DFT results

At the DFT (r2SCAN) level, scandium chromium iron carbide (Sc<sub>2</sub>Cr<sub>4</sub>Fe<sub>3</sub>C<sub>3</sub>) (C2/c, no. 15) shows a formation energy from the elements of -0.15 eV atom⁻¹.
At the DFT (r2SCAN) level, Y6In2Ga (P-62m) shows a formation energy from the elements of -0.52 eV atom⁻¹.
According to DFT (r2SCAN), V2WCr (Immm) has a formation energy from the elements of 0.01 eV atom⁻¹.
At the DFT (r2SCAN) level, intermetallic La<sub>5</sub>Au<sub>2</sub>Bi (I4/mcm, no. 140) shows a formation energy from the elements of -0.78 eV atom⁻¹.
At the DFT (r2SCAN) level, intermetallic SrMg<sub>4</sub>Sn<sub>3</sub> (P4/mmm, no. 123) shows a formation energy from the elements of -0.41 eV atom⁻¹.
At the DFT (r2SCAN) level, barium yttrium boride (Ba<sub>3</sub>YB<sub>24</sub>) (P4/mmm, no. 123) shows a formation energy from the elements of -0.50 eV atom⁻¹.
According to DFT (r2SCAN), LuMo<sub>2</sub>O<sub>7</sub>F (P2/c, no. 13) has a formation energy from the elements of -2.69 eV atom⁻¹.
According to r2SCAN+rVV10, potassium zinc tin telluride (KZnSnTe<sub>3</sub>) (P2<sub>1</sub>/m, no. 11) has a formation energy from the elements of -0.58 eV atom⁻¹.